crystal & symmetry & case & method & remark & surface energy γ [J/m^2] & observed \\
\hline
TlSe-type InTlTe2 & I4/mcm & (101) surface, 8.1 Å film & SevenNet-0 (machine-learned potential) & doubtful: the cells may differ in a second way, such as a distortion that only some of them made, so their differences needn't come from the stated change & -0.27 & - \\
Al₃GaAs₄(112̄0) surface & R3m & 6.0 Å thick film & MACE-MPA-0 (machine-learned potential) & - & 0.64 & - \\
beta-elemental tin(110) surface & I4₁/amd & 6.2 Å thick film & RPBE & doubtful: it includes the strain energy of another functional's geometry & 0.46 & Sn (I41/amd): mean surface energy = 0.685 J/m² (at the melting point) \\
Pt2GeSi & P21/m & (010) surface, 7.3 Å film & LDA & doubtful: it includes the strain energy of another functional's geometry & 1.61 & - \\
Ga₃PBi₂(100) surface & Imm2 & 4.2 Å thick film & LDA & doubtful: it includes the strain energy of another functional's geometry & 0.47 & - \\
In₂AsSb(112̄0) surface & P3m1 & 4.4 Å thick film & PBEsol & - & 0.37 & - \\
CdAg₂(001) surface & Immm & 4.5 Å thick film & PBE & - & 0.85 & - \\
zinc-blende GaP & F-43m & (110) surface, 3.8 Å film & revPBE & doubtful: it includes the strain energy of another functional's geometry & 0.50 & surface energy = 1.5 J/m² (single crystal, (110) face, indentation bend fracture) \\
PtPdMg2 & C2/m & (010) surface, 4.5 Å film & PBE & - & 1.14 & - \\
AlIn₂P₃(010) surface & Imm2 & 6.1 Å thick film & PET-OMAD-S (machine-learned potential) & - & 0.78 & - \\
PtPdGeSi & Pmc21 & (010) surface, 6.1 Å film & MS2 & doubtful: it includes the strain energy of another functional's geometry & 1.83 & - \\
Hf₄CN(100) surface & Cmmm & 11.4 Å thick film & PBEsol & doubtful: it includes the strain energy of another functional's geometry & 2.72 & - \\
titanium mononitride (TiN) & - & (110) surface plane, 6.0 Å thick film & PBE & - & 2.69 & - \\
ZrTiN2 & R-3m & (11-20) surface, 4.7 Å film & LDA & doubtful: it includes the strain energy of another functional's geometry & 3.27 & - \\
BiPO4 & Cmcm & (001) surface, 10.8 Å film & WC & doubtful: it includes the strain energy of another functional's geometry & 0.35 & - \\
AlBN2 & P3m1 & (11-20) surface, 8.6 Å film & PBEsol & - & 1.07 & - \\
ZnCd₂MgS₄(010) surface & Cm & 4.0 Å thick film & PBEsol+D3 & doubtful: it includes the strain energy of another functional's geometry & 0.60 & - \\
Ga₆NbTa(110) surface & Cmme & 11.5 Å thick film & MACE-MPA-0 (machine-learned potential) & - & 1.17 & - \\
gamma-CuTi(001) surface & P4/nmm & 11.7 Å thick film & WC & doubtful: it includes the strain energy of another functional's geometry & 2.71 & - \\
aluminium antimonide (AlSb) & - & (110) surface plane, 10.9 Å thick film & PBE & doubtful: it includes the strain energy of another functional's geometry & 0.59 & - \\
indium sesquioxide (In₂O₃) & C2/m & (110) surface plane, 6.4 Å thick film & PET-OMat-S (machine-learned potential) & - & 0.76 & - \\
C16 FeZr₂(101) surface & - & 10.4 Å thick film & r²SCAN & - & 1.93 & - \\
scandium orthoaluminate (ScAlO₃) & R3m & (112̄0) surface plane, 8.0 Å thick film & SevenNet-l3i5+D3(BJ) (machine-learned potential) & - & 1.63 & - \\
aluminium (Al) & - & (001) surface plane, 12.1 Å thick film & MEAM (force field) & - & 0.85 & Al (Fm-3m): mean surface energy = 1.08 J/m² (polycrystal) \\
VTiGe₂(100) surface & Imm2 & 6.4 Å thick film & PBEsol & - & 1.83 & - \\
Si₃C(112̄0) surface & R3m & 6.6 Å thick film & WC & - & 1.18 & - \\
TaNb2C3 & P-3m1 & (10-10) surface, 5.5 Å film & PET-MAD-S 1.6 (machine-learned potential) & - & 3.47 & - \\
SnHfO4 & Cmmm & (100) surface, 10.2 Å film & LAK & doubtful: it includes the strain energy of another functional's geometry & 1.31 & - \\
GeSnC₂(112̄0) surface & R3m & 3.4 Å thick film & PBE & - & 0.68 & - \\
zinc-blende cadmium(II) selenide(110) surface & F4̄3m & 17.2 Å thick film & bond-order (force field) & - & 0.75 & - \\
InMg₅(101̄0) surface & P6̄2m & 19.2 Å thick film & revPBE & doubtful: it includes the strain energy of another functional's geometry & 0.76 & - \\
Al₂NiCo(001) surface & P2₁ & 4.6 Å thick film & PET-OMat-S (machine-learned potential) & - & 1.78 & - \\